PBE0-D3(BJ) gives the gas-phase reaction Si(NMe2)3(NiPr2) → Si(NHiPr)(NMe2)3 + propene (remark: not checked against measurements) a molar enthalpy of reaction, Δ_rH_m, at 298 K of 55.8 kJ/mol and a reaction entropy ΔS_r (298 K, 1 bar) of 208 J/(mol K).
PBE0-D3(BJ)//ωB97X-D3(BJ) predicts that the gas-phase ligand exchange Rh(CH2CHCHCH2)Cp + AlCl3 → Rh(CH2CHCHCH2)Cl + AlCpCl2 (remark: not checked against measurements) has a H(products) − H(reactants) at 298 K of 138.3 kJ/mol.
ωB97M-V//ωB97X-D3(BJ) gives the gas-phase oxidative addition Ru(chd)(CO)2 + CH4 → RuH(CH3)(chd)(CO)2 (chd: 1,3-cyclohexadiene) (remark: this method missed its lab check on transition metals' reaction enthalpies; a species has a lower, rearranged form) a H(products) − H(reactants) at 298 K of 39.4 kJ/mol, a ΔG_r at 1 bar and 100 °C of 92.8 kJ/mol, a ΔG_r at 1 bar and 200 °C of 107.1 kJ/mol, a ΔG_r at 1 bar and 300 °C of 121.2 kJ/mol and a ΔG_r at 1 bar and 400 °C of 135.0 kJ/mol.
r²SCAN-D4//PBE0-D3(BJ) gives the gas-phase reaction SiBr2 → SiBr + Br a 298 K enthalpy of reaction of 361.6 kJ/mol.
r²SCAN+rVV10//PBE0-D3(BJ) predicts that the gas-phase reaction cyclo[C(CH3)CH2CH2CH2CH2CH] → cyclo[C(CH3)CCHCH2CH2CH2] + H2 (remark: not checked against measurements) has a 298 K enthalpy of reaction of 287.1 kJ/mol.
PBE0-D3(BJ) gives the gas-phase reaction ZnH(SMe) → Zn + MeSH (remark: not checked against measurements) a molar enthalpy of reaction, Δ_rH_m, at 298 K of 63.2 kJ/mol and a reaction entropy ΔS_r (298 K, 1 bar) of 103 J/(mol K).
r²SCAN+rVV10//PBE0-D3(BJ) gives the gas-phase reaction Nb(CH3O)5 → NbO(CH3O)4 + CH3 (remark: not checked against measurements) a 298 K enthalpy of reaction of 329.0 kJ/mol.
PBE0-D3(BJ)//ωB97X-D3(BJ) predicts that the gas-phase addition of N2H4 to MoOCl4 to form Mo(NH2NH)(OH)Cl4 (remark: not checked against measurements) has a H(products) − H(reactants) at 298 K of -25.7 kJ/mol.
PW6B95-D3(BJ)//ωB97X-D3(BJ) gives the gas-phase protolysis RhCp(CO)2 + CH3OH → Rh(CH3O)(CO)2 + CpH (remark: the same calculation in ωB97M-V missed its lab check on transition metals' reaction enthalpies) a H(products) − H(reactants) at 298 K of 178.9 kJ/mol.
r²SCAN-D4//PBE0-D3(BJ) gives the gas-phase reaction Ir(cod)Cp → Ir(cod) + Cp (cod: 1,5-cyclooctadiene) (remark: not checked against measurements) a 298 K enthalpy of reaction of 451.7 kJ/mol.
r²SCAN-D4//PBE0-D3(BJ) gives the gas-phase reaction Mo(NEtMe)6 + H2O → Mo(NEtMe)5(OH) + HNEtMe (remark: not checked against measurements) a molar enthalpy of reaction, Δ_rH_m, at 298 K of -42.1 kJ/mol.
PBE0-D3(BJ) gives the gas-phase reaction SiI3N(CH3)2 → SiI2N(CH3)2 + I a 298 K enthalpy of reaction of 276.3 kJ/mol and a reaction entropy ΔS at T = 298 K and p = 1 bar of 145 J/(mol K).
optB88-vdW//PBE0-D3(BJ) predicts that the gas-phase reaction SiCl(CH3)3 → Si(CH2)(CH3)2 + HCl (remark: not checked against measurements) has a 298 K enthalpy of reaction of 310.0 kJ/mol.
r²SCAN+rVV10//PBE0-D3(BJ) predicts that the gas-phase reaction cyclo[CH(SiH3)CHCHCHCH] → cyclo[C(SiH3)CHCHCHCH] + H (remark: not checked against measurements) has a 298 K enthalpy of reaction of 334.8 kJ/mol.
ωB97M-V//ωB97X-D3(BJ) predicts that the homogeneous gas reaction RhCl(CO)2 + CH3 → Rh(CO)2 + CH3Cl (abstraction route) (remark: this method missed its lab check on transition metals' reaction enthalpies) has a H(products) − H(reactants) at 298 K of -3.1 kJ/mol, a ΔG_r at 1 bar and 100 °C of -1.8 kJ/mol, a ΔG_r at 1 bar and 200 °C of -0.9 kJ/mol, a ΔG_r at 1 bar and 300 °C of 0.1 kJ/mol and a ΔG_r at 1 bar and 400 °C of 1.4 kJ/mol.
ωB97M-V//ωB97X-D3(BJ) predicts that the gas-phase protolysis Ni(CH2CHCH2)Cp + HI → NiCpI + CH3CHCH2 (remark: this method missed its lab check on transition metals' reaction enthalpies) has a H(products) − H(reactants) at 298 K of -94.1 kJ/mol, a ΔG_r at 1 bar and 100 °C of -110.3 kJ/mol, a ΔG_r at 1 bar and 200 °C of -114.1 kJ/mol, a ΔG_r at 1 bar and 300 °C of -117.6 kJ/mol and a ΔG_r at 1 bar and 400 °C of -120.9 kJ/mol.
ωB97M-V//PBE0-D3(BJ) gives the gas-phase reaction Hf(vinyl)(OMe)3 → HfH(OMe)3 + C2H2 (remark: not checked against measurements) a molar enthalpy of reaction, Δ_rH_m, at 298 K of 175.3 kJ/mol, a reaction Gibbs free energy at 298 K and 1 bar of 136 kJ/mol, a reaction Gibbs free energy at 500 K and 1 bar of 106 kJ/mol and a reaction Gibbs free energy at 700 K and 1 bar of 76 kJ/mol.
PBE0-D3(BJ) gives the gas-phase reaction SiMe(OMe)3 + H2O → Si(OH)(OMe)3 + CH4 a molar enthalpy of reaction, Δ_rH_m, at 298 K of -104.1 kJ/mol and a reaction entropy ΔS_r (298 K, 1 bar) of -14 J/(mol K).
r²SCAN-D4//ωB97X-D3(BJ) gives the gas-phase oxidative addition of H2O to W(CO)5 to form WH(OH)(CO)5 (remark: the same calculation in ωB97M-V missed its lab check on transition metals' reaction enthalpies) a H(products) − H(reactants) at 298 K of -8.5 kJ/mol.
RPBE//PBE0-D3(BJ) predicts that the gas-phase reaction MoI4 → MoI3 + I (remark: not checked against measurements) has a 298 K enthalpy of reaction of 208.4 kJ/mol.
CCSD(T)//PBE0-D3(BJ) predicts that the gas-phase reaction GeMe3(OtBu) → GeMe3(OH) + Me2C=CH2 (remark: not checked against measurements) has a molar enthalpy of reaction, Δ_rH_m, at 298 K of 56.4 kJ/mol.
PBE0-D3(BJ)//ωB97X-D3(BJ) predicts that the gas-phase insertion Pt(MeCp)(CH3)3 + SiH2 → Pt(SiH2CH3)(MeCp)(CH3)2 (remark: the same calculation in ωB97M-V missed its lab check on transition metals' reaction enthalpies) has a H(products) − H(reactants) at 298 K of -363.4 kJ/mol.
r²SCAN-D4//ωB97X-D3(BJ) gives the reaction GeCl4(g) + SiH2Cl2(g) → GeCl3SiHCl2(g) + HCl(g) (remark: not checked against measurements) a H(products) − H(reactants) at 298 K of 43.5 kJ/mol.
PBE0-D3(BJ)//ωB97X-D3(BJ) predicts that the gas-phase oxidative addition of HCl to CuCl to form CuHCl2 (remark: the same calculation in ωB97M-V missed its lab check on transition metals' reaction enthalpies; a species has a lower, rearranged form; a species is a high-lying triplet, not what would really form) has a H(products) − H(reactants) at 298 K of 158.1 kJ/mol.
ωB97M-V//ωB97X-D3(BJ) predicts that the gas-phase ligand-exchange reaction SiF4 + Al(C2H5)3 → SiF3CH2CH3 + Al(C2H5)2F (remark: not checked against measurements) has a H(products) − H(reactants) at 298 K of -76.9 kJ/mol, a ΔG_r at 1 bar and 100 °C of -87.3 kJ/mol, a ΔG_r at 1 bar and 200 °C of -90.3 kJ/mol, a ΔG_r at 1 bar and 300 °C of -93.3 kJ/mol and a ΔG_r at 1 bar and 400 °C of -96.3 kJ/mol.
CCSD(T)//PBE0-D3(BJ) gives the gas-phase reaction ZnMe(NHiPr) → ZnMe(NH2) + propene (remark: not checked against measurements) a molar enthalpy of reaction, Δ_rH_m, at 298 K of 64.7 kJ/mol.
r²SCAN-D4//PBE0-D3(BJ) gives the gas-phase reaction BH2(nPr) → BH + C3H8 (remark: not checked against measurements; the program warned about an electronic state) a molar enthalpy of reaction, Δ_rH_m, at 298 K of 374.0 kJ/mol.
PBE0-D3(BJ)//ωB97X-D3(BJ) gives the gas-phase oxidative addition Ir(EtCp) + SiH2Cl2 → Ir(SiH2Cl)(EtCp)Cl (remark: the same calculation in ωB97M-V missed its lab check on transition metals' reaction enthalpies; strong spin-orbit coupling is left out) a H(products) − H(reactants) at 298 K of -328.9 kJ/mol.
CCSD(T)//PBE0-D3(BJ) predicts that the gas-phase reaction Si(NCO)4 + HF → SiF(NCO)3 + HNCO (remark: not checked against measurements) has a molar enthalpy of reaction, Δ_rH_m, at 298 K of -49.2 kJ/mol.
ωB97M-V//ωB97X-D3(BJ) predicts that the gas-phase protolysis CoCp2 + HCl → CoCpCl + CpH (remark: this method missed its lab check on transition metals' reaction enthalpies) has a H(products) − H(reactants) at 298 K of -6.3 kJ/mol, a ΔG_r at 1 bar and 100 °C of -26.0 kJ/mol, a ΔG_r at 1 bar and 200 °C of -30.9 kJ/mol, a ΔG_r at 1 bar and 300 °C of -35.6 kJ/mol and a ΔG_r at 1 bar and 400 °C of -40.1 kJ/mol.
PBE0-D3(BJ)//ωB97X-D3(BJ) gives the gas-phase abstraction NbF5 + CH3 → NbF4 + CH3F (remark: the same calculation in ωB97M-V missed its lab check on transition metals' reaction enthalpies) a H(products) − H(reactants) at 298 K of 49.3 kJ/mol.
PBE0-D3(BJ)//ωB97X-D3(BJ) predicts that the gas-phase reaction Mo(CO)5 + Si(OH)(NH2)3 → MoH(OSi(NH2)3)(CO)5 (second reactant: a molecular model of a silanol on nitride; surface modeled: silicon nitride) (remark: not checked against measurements; the pair has a much lower bound form, so the molecule may stay on the site instead; the product's new H bridges the metal and a ligand's carbon) has a H(products) − H(reactants) at 298 K of 36.3 kJ/mol.